Calculated properties

Task: estimate the optB88-vdW result for the (101) surface of Hf3RuCu2 (space group P4/mmm) (9.1 Å film).
Answer: near-Fermi-level density of states (DOS, window half-width ≈ 0.2 eV) 1.028 states/eV per atom

Task: estimate the SevenNet-l3i5 (machine-learned potential) result for a neutral Zr antisite on the Ge site in ZrGe$_{2}$Si$_{3}$N$_{8}$ (space group No. 44) (28-atom cell, from the pure elements).
Answer: energy of formation -2.66 eV